Simulation summary

Calculations on Ta5Ti6NbAl12 in I4/mmm with r2SCAN yield a computed band gap of 0.00 eV. With DD-RSH-CAM, we obtain for neutral Hᵢ in Cs₂PbCl₂At₂ in I4/mmm, No. 139 (35 atoms/cell) (remark: doubtful: differences from other cells or methods may come from unequal k-meshes, smearings or other settings) a largest spin moment on one atom of 0.353 μB. Calculations on Si(Ge) in La₃GeS₂ in P3̄m1, No. 164 (1 of 4 replaced) with r2SCAN yield a lattice constant a of 4.298 Å, a lattice constant c of 10.35 Å, a mean distance from the doped site to its 6 nearest neighbours of 3.011 Å and a change in volume per atom of -0.089 %. Calculations on the (101) Sc₂FeAl₄Ge₂ surface in I4/mmm, No. 139 (7.8 Å slab) with rev-vdW-DF2 yield a density of states within about 0.2 eV of the Fermi level of 0.641 states/eV per atom. Calculations on a (10-10) film of Ca2RhZn3 (about 9 Å thick (on the ordered crystal's own axes), with Ba for the outermost Ca) with PBEsol yield a work function of 1.97 eV. Calculations on the (110) NaCl-type dysprosium monosulfide surface (3.9 Å slab) with BEEF-vdW (remark: not the ground state; doubtful: it includes the strain energy of another functional's geometry) yield a surface energy of 0.94 J/m². Calculations on neutral V(Hf) in Hf₄CuGa in P4/mcc, No. 124 (pure-element reservoirs, 24-atom supercell) with HSE06 (remark: doubtful: it includes the strain energy of another functional's geometry) yield a formation energy of 2.55 eV. Calculations on the (0001) BaAu₃Bi₃ surface in P6₃/m, No. 176 (12.0 Å slab) with WC yield a computed band gap of 0.00 eV.